First-principles data

r2SCAN+rVV10 gives the band of the Si-O stretch of O bonded to Mg and Si (the lower in wavenumber of 2 such; one mode per cell) at the reacting site before the step Mg-O-H* + HfCl4 → Mg-O-HfCl3* + HCl (earlier: MgCp2 binds at O-H and loses Cp as CpH, then H2O replaces the grafted group's Cp with OH, releasing CpH) on α-cristobalite SiO2(101) with 4.9 single silanols per nm² (1.6 nm² cell) (remark: such values missed their lab check in r2SCAN+rVV10; other bonds also changed, which the equation doesn't show) a harmonic vibrational wavenumber ν̃ of 1054 1/cm and a vibrational wavenumber in the harmonic approximation with hydrogen exchanged for deuterium of 1053 1/cm.